First-principles data

Q: What does r2SCAN+rVV10 give for the reaction InCl3(g) → InCl2* + Cl* (dissociative adsorption; the two halves go to neighbouring atoms of two dimers in one row) at whichever two nearby dimer atoms give the lowest path (bare Si and bare Si) on clean Si(001)-2×1 (2.36 nm² cell) (remark: other bonds change too; the saddle covers only a later part of the step; the saddle may be that of another motion)?
A: The zero-point vibrational correction to E_a, from the start of the path is 0.00 eV and the ZPE correction to the transition state energy, referenced to the separated reactants is 0.04 eV.

Q: What does r2SCAN+rVV10 give for the etch step (*O)3SiBr + HF(g) → (*O)2SiBrF + *OH (HF breaking the Si-O back bond) on α-cristobalite SiO2(101) surface with 4.9 single silanols/nm² (1.63 nm² slab model)?
A: The zero-point contribution to the activation barrier measured from the adsorbed reactant is -0.07 eV, the zero-point energy correction to the TS energy with respect to the isolated reactants is 0.01 eV, the ΔZPE for reactant adsorption is 0.08 eV and the vibrational zero-point correction to the product energy with respect to the infinitely separated reactants is 0.10 eV.